When an In atom (neighbours O at 2.02, 2.11, 2.11 and 2.19 Å; nearest metal Ga at 3.12 Å; 1.82 Å from the defect) at an O vacancy with one H 4.1 Å away (charge 0; as H on metal; the missing O was bonded to 2 In and 1 Zn; the metals nearest to the vacant site are In at 1.8 Å, In at 1.9 Å, Zn at 2.2 Å, Zn at 2.5 Å and In at 3.5 Å) in low-density a-InGaZnO4 model with ρ = 5.24 g·cm⁻³ is calculated with DFT (r2SCAN) (remark: a learned potential made the glass; this form is never the stable one in HSE06), the s-channel spin population in the atom's projector augmented-wave sphere is 0.020 electrons, the p component of the local spin magnetization in the PAW sphere is 0.034 electrons and the on-site d spin population (PAW sphere) is 0.011 electrons.
When an In atom (neighbours O at 2.06, 2.09, 2.10, 2.20 and 2.26 Å; nearest metal Ga at 3.08 Å; 4.66 Å from the defect) at an O vacancy (charge +1; the missing O was bonded to 1 In and 2 Ga; nearest metals Ga at 1.6 Å, In at 2.1 Å, Ga at 2.8 Å, In at 3.4 Å and Ga at 3.5 Å) in amorphous indium-gallium oxide (1:1 In:Ga) is calculated with LAK on r2SCAN geometries (remark: a learned potential made the glass), the s-channel spin population in the atom's projector augmented-wave sphere is 0.004 electrons, the p component of the local spin magnetization in the PAW sphere is 0.002 electrons and the on-site d spin population (PAW sphere) is 0.001 electrons.
We ran LAK on r2SCAN geometries on an O atom (neighbours Ga at 1.83 Å (which has 4 O), Ga at 1.86 Å (4 O), Zn at 2.09 Å (3 O); 3.44 Å from the defect) at an O vacancy holding one H (charge 0; as H on metal; the missing O was bonded to 1 Ga and 3 Zn; nearest metals Zn at 1.8 Å, Ga at 1.9 Å, Zn at 1.9 Å, Zn at 2.0 Å and Zn at 3.7 Å) in amorphous Ga-Zn oxide (Ga:Zn = 1:1) (remark: a learned potential made the glass; it may ionize in a larger cell; this form is never the stable one in HSE06) and found that its s-channel spin population in the atom's projector augmented-wave sphere is 0.009 electrons and its p component of the local spin magnetization in the PAW sphere is 0.037 electrons.
We ran LAK on r2SCAN geometries on a Zn atom (neighbours O at 1.86, 1.88 and 1.94 Å; nearest metal In at 2.97 Å; 4.1 Å from the defect) at an O vacancy holding one H (charge 0; as H on metal; the missing O was bonded to 1 In, 1 Ga and 1 Zn; nearest metals Ga at 2.0 Å, In at 2.1 Å, Zn at 2.5 Å, Zn at 3.3 Å and Zn at 3.7 Å) in amorphous In-Ga-Zn oxide (In:Ga:Zn = 5:1:6) (remark: a learned potential made the glass; it may ionize in a larger cell; this form is never the stable one in HSE06) and found that its s-channel spin population in the atom's projector augmented-wave sphere is 0.002 electrons, its p component of the local spin magnetization in the PAW sphere is 0.015 electrons and its on-site d spin population (PAW sphere) is 0.018 electrons.